Crystal & Symmetry & Case & Theory & Remark & ω_max(Γ) [cm⁻¹] \\
\hline
CaLa2Ga3 & #123 & -1.2% axial strain in the [001] direction & DFT (PBEsol) & without LO-TO splitting & 181 \\
CsZnP & #194 & - & MACE-MPA-0 (machine-learned potential) & without LO-TO splitting & 263 \\
Ruddlesden-Popper barium orthostannate & - & -1% axial strain in the [110] direction & DFT (PBEsol) & without LO-TO splitting & 618 \\
V5Al & #65 & pressurized to 5 GPa & HISS & without LO-TO splitting & 414 \\